{"compound": "a-SiO2 with a surface OH coverage of 4.1 per nm²", "system": "reaction [C8H18O3P]* + Mo(CO)6 → [C8H18O3P]Mo(CO)5* + CO at a full inhibitor layer of octylphosphonic acid (bound by OctPO3H2 + OH* → PC8H18O3* + H2O; 4.1 per nm²), A = 1.45 nm² per cell", "method": "r2SCAN+rVV10", "remark": "one patch of a glass that a learned potential made; the slab has a lower form", "Bader net atomic charge of the reacting O at the saddle point [e]": -1.53, "Bader net atomic charge of the reacting Mo at the saddle point [e]": 1.47, "Bader net atomic charge of the reacting C at the saddle point [e]": 1.20}
{"compound": "a-HfO2 with a surface OH coverage of 6.7 per nm²", "system": "reaction C2H5S2* → C2H4S + S* + H* at a full inhibitor layer of 1,2-ethanedithiol (bound by ethanedithiol + OH* → C2H5S2* + H2O; 3.3 per nm²), A = 1.19 nm² per cell", "method": "r2SCAN+rVV10", "remark": "one patch of a glass that a learned potential made", "Bader net atomic charge of the reacting O at the saddle point [e]": -1.34, "Bader net atomic charge of the reacting S at the saddle point [e]": -0.94, "Bader net atomic charge of the reacting H at the saddle point [e]": 0.53}